formula, symmetry, functional, heat of formation [eV/atom]
Ta3WBC3, "Cmcm, #63", r²SCAN+rVV10, -0.67